At the r2SCAN meta-GGA level, kagome FeSn (P6/mmm) shows a crystallographic density D_x of 7.89 g/cm3, a ΔE vs. competing phases of 69 meV/atom, a cohesive energy (E_coh) of 3.89 eV per atom and a DOS at the Fermi level of 0.45 per eV per atom.

According to r2SCAN meta-GGA, NiRh3 (Pm-3m) (no spin) has a V/N of 13.0 Å³/atom.

At the r2SCAN meta-GGA level, Al12 O24 Ra1 Se2 Sr7 (R3m, no. 160) shows a bulk modulus of 82 GPa.

At the r2SCAN meta-GGA level, the (210) surface plane of Pd3 S4 (Fd-3m, no. 227) shows a surface formation energy of 0.76 J/m^2.

At the DFT (PBEsol) level, Ga1 Li2 Rh1 (F-43m, no. 216) shows a crystallographic density D_x of 5.99 g/cm3, a ΔE vs. competing phases of -37 meV/atom and a DOS at the Fermi level of 0.32 per eV per atom.

At the HSE06 hybrid DFT level, scandium pyrosilicate (Sc2Si2O7) (P21/c, no. 14) shows a theoretical band gap E_g of 6.69 eV.

According to r2SCAN meta-GGA, Al3 Hf2 Mn1 (R-3m, no. 166) has a mean E_vac for a set of vacancies of 2.22 eV.

At the r2SCAN meta-GGA level, the (11-20) surface of Cu4ZnAl5 (P-3m1) shows a work function of 4.66 eV.

According to r2SCAN+rVV10, ordered MgTe0.25Se0.75 (Pmn21, no. 31) has a V/N of 27.7 Å³/atom.

At the r2SCAN+rVV10 level, Ag1 Al1 Zn2 (R-3m, no. 166) shows a total magnetic moment per atom of 0.00 μB/atom.

At the r2SCAN meta-GGA level, Nb2Ga3Al3 (P-4m2) shows a crystallographic density D_x of 6.35 g/cm3, a ΔE vs. competing phases of 37 meV/atom, a cohesive energy (E_coh) of 4.42 eV per atom and a DOS at the Fermi level of 0.15 per eV per atom.

According to r2SCAN meta-GGA, Gd5Te7 (C2/m) has a shear modulus G of 24 GPa and a Young modulus of 63 GPa.